Compound & Space group & Case & measured & Functional & Remark & Result \\
\hline
HfN & Immm & - & - & LAK & - & density of states within about 0.4 eV of the Fermi energy 0.291 states/eV per atom \\
trigonal Zn$_{3}$CdMg$_{2}$O$_{6}$ & P3m1, #156 & $\mathrm{N_{O}}$ (site 5 of 6), 1 of 18 replaced & - & LDA & - & net μ$_{spin}$ per cell 1 μ_B; highest spin magnetic moment among all atomic sites 0.664 μ_B \\
tetragonal In$_{2}$Au$_{4}$Rb & I4/mcm, #140 & $\mathrm{V_{In}}^{0}$, 28 atoms per supercell, pure elements as reference & - & r²SCAN+D4 & doubtful: it includes the strain energy of another functional's geometry & formation energy E$_{f}$ 1.64 eV \\
ZnS & - & (10-10) film, around 13 angstroms thick, outermost sulfur swapped out for tellurium & - & r²SCAN & - & electron affinity χ 3.50 eV \\
MoSSe & P63mc & sheet, 1 layer & - & LDA & doubtful & electron affinity χ 3.84 eV \\
K3GaO3 & C2/m & - & - & GGA-PBEsol & - & unit-cell parameter a 7.069 Å; unit-cell parameter b 11.02 Å; c lattice constant 6.435 Å \\
monoclinic InSc$_{3}$N$_{4}$(010) slab & C2/m, #12 & 4.8 Å slab & - & PET-OMAD-S+D3(BJ) (machine-learned potential) & - & surface energy 3.28 J m-2 \\
Cd3HgTe4 & P-43m & - & - & Stillinger-Weber (force field) & - & average volume per atom 33.9 Å³ per atom \\
orthorhombic SnGe$_{3}$ & Pmn2$_{1}$, #31 & - & - & LDA & doubtful & density of states within about 0.2 eV of the Fermi energy 0.046 states/eV per atom \\
trigonal Co$_{2}$Fe(0001) slab & P$\bar{3}$m1, #164 & 6.2 Å slab & - & GGA-PBE & - & mean nearest-neighbor separation 2.495 Å; separation of the film's two opposite outermost atomic planes 4.057 Å; shortest interatomic contact 2.495 Å \\
α-AuTi3 & Pm-3m & (111) surface, 11.6 Å film & bulk AuTi3 (A15, Pm-3n): band gap 0 eV (a metal, no gap) & GGA-PBE & - & calculated bandgap energy 0.00 eV \\
orthorhombic InAgCs$_{2}$Br$_{3}$Cl$_{3}$ & Fmm2, #42 & - & - & GGA-PBE & - & calculated electronic gap between occupied and empty levels 0.488 eV \\
low cristobalite (SiO$_{2}$) & - & (100) facet, 5.0 Å slab & SiO2 (phase not stated): mean surface energy 0.287 J/m² & CHGNet 0.3.0+D3(BJ) (machine-learned potential) & - & surface energy 0.73 J m-2 \\
monoclinic Cd$_{8}$Rb$_{2}$As$_{5}$P & Pm, #6 & - & - & GGA-PBE & - & ΔE$_{mix}$ vs. R$\bar{3}$m RbCd$_{4}$As$_{3}$ and R$\bar{3}$m RbCd$_{4}$P$_{3}$ -0.502 meV/atom \\
GaAl5N6 & P3m1 & - & - & B3LYP & - & calculated largest eigenvalue gap in the neighborhood of the Fermi level 5.134 eV; calculated electronic gap between occupied and empty levels 5.134 eV \\
B2 ScAg(110) slab & Pm$\bar{3}$m, #221 & 7.2 Å slab & - & WC & - & density of states within about 0.2 eV of the Fermi energy 1.123 states/eV per atom \\